KLaNb4O12 (Pmn21, no. 31) by r²SCAN => ΔHf -3.05 eV atom⁻¹
Fe9Si12B3O40NH8 (P1, no. 1) by r²SCAN+U+rVV10 => ΔHf -2.28 eV atom⁻¹
LuNi4Si (Cmmm) by r²SCAN => ΔHf -0.60 eV atom⁻¹
KLa12Sn2VO24 (R3, no. 146) by r²SCAN => ΔHf -3.22 eV atom⁻¹
Ge5Si (Cmc21, no. 36) by r²SCAN => ΔHf 0.02 eV atom⁻¹
AuAlS2 (R-3m) by r²SCAN+rVV10 => ΔHf -0.85 eV atom⁻¹
CuSc23Se24S24 (P1, no. 1) by r²SCAN => ΔHf -1.62 eV atom⁻¹
Cu4Mg8Al3GeSe16 (P-42m, no. 111) by r²SCANh => ΔHf -1.06 eV atom⁻¹